According to DFT-r2SCAN, HfIr₂Au [#123] has a N_5d(E_F) of Hf in states/(eV·Hf atom) of 0.11, a N_5d(E_F) of Ir in states/(eV·Ir atom) of 1.20 and a N_5d(E_F) of Au in states/(eV·Au atom) of 0.42. According to DFT-r2SCAN, Ca₃Ag₄In₄ [#71] has a N_3d(E_F) of Ca in states/(eV·Ca atom) of 0.45, a N_4d(E_F) of Ag in states/(eV·Ag atom) of 0.043, a N_5s(E_F) of In in states/(eV·In atom) of 0.071 and a N_5p(E_F) of In in states/(eV·In atom) of 0.47. According to DFT-r2SCAN, Ba₄ZnIr₃O₁₂ [#166] has a N_5d(E_F) of Ba in states/(eV·Ba atom) of 0.11, a N_3d(E_F) of Zn in states/(eV·Zn atom) of 0.021, a N_5d(E_F) of Ir in states/(eV·Ir atom) of 1.69 and a N_2p(E_F) of O in states/(eV·O atom) of 0.37. At the DFT-r2SCAN level, YZr₂Fe₉ [#166] shows a N_4d(E_F) of Y in states/(eV·Y atom) of 0.35, a N_4d(E_F) of Zr in states/(eV·Zr atom) of 0.38 and a N_3d(E_F) of Fe in states/(eV·Fe atom) of 0.39. At the DFT-r2SCAN level, ScB₄ [#127] shows a N_3d(E_F) of Sc in states/(eV·Sc atom) of 0.32 and a N_2p(E_F) of B in states/(eV·B atom) of 0.051. At the DFT-r2SCAN level, BaNiSi [#64] shows a N_5d(E_F) of Ba in states/(eV·Ba atom) of 0.74, a N_3d(E_F) of Ni in states/(eV·Ni atom) of 0.71 and a N_3p(E_F) of Si in states/(eV·Si atom) of 0.68. According to DFT-r2SCAN, LuFe6Ge6 [P6/mmm] has a N_5d(E_F) of Lu in states/(eV·Lu atom) of 0.57, a N_4f(E_F) of Lu in states/(eV·Lu atom) of 0.003, a N_3d(E_F) of Fe in states/(eV·Fe atom) of 0.51, a N_4s(E_F) of Ge in states/(eV·Ge atom) of 0.033 and a N_4p(E_F) of Ge in states/(eV·Ge atom) of 0.15. At the DFT-r2SCAN level, BaPdSn₂Si [#107] shows a N_5d(E_F) of Ba in states/(eV·Ba atom) of 0.23, a N_4d(E_F) of Pd in states/(eV·Pd atom) of 0.16, a N_5s(E_F) of Sn in states/(eV·Sn atom) of 0.051, a N_5p(E_F) of Sn in states/(eV·Sn atom) of 0.31 and a N_3p(E_F) of Si in states/(eV·Si atom) of 0.35. According to DFT-r2SCAN, Zr4PdAu [Cmmm] has a N_4d(E_F) of Zr in states/(eV·Zr atom) of 0.56, a N_4d(E_F) of Pd in states/(eV·Pd atom) of 0.30 and a N_5d(E_F) of Au in states/(eV·Au atom) of 0.093. At the DFT-r2SCAN level, Ca₃AuSn₃Ge₂ [#189] shows a N_3d(E_F) of Ca in states/(eV·Ca atom) of 0.25, a N_5d(E_F) of Au in states/(eV·Au atom) of 0.14, a N_5s(E_F) of Sn in states/(eV·Sn atom) of 0.10, a N_5p(E_F) of Sn in states/(eV·Sn atom) of 0.40, a N_4s(E_F) of Ge in states/(eV·Ge atom) of 0.078 and a N_4p(E_F) of Ge in states/(eV·Ge atom) of 0.29. According to DFT-r2SCAN, LaNiGaN [#129] has a N_5d(E_F) of La in states/(eV·La atom) of 0.30, a N_4f(E_F) of La in states/(eV·La atom) of 0.052, a N_3d(E_F) of Ni in states/(eV·Ni atom) of 0.46, a N_4s(E_F) of Ga in states/(eV·Ga atom) of 0.073, a N_4p(E_F) of Ga in states/(eV·Ga atom) of 0.26 and a N_2p(E_F) of N in states/(eV·N atom) of 0.13. At the DFT-r2SCAN level, Rb3LaF7 [Cm] shows a N_5d(E_F) of La in states/(eV·La atom) of 0.004, a N_4f(E_F) of La in states/(eV·La atom) of 0.005 and a N_2p(E_F) of F in states/(eV·F atom) of 0.36.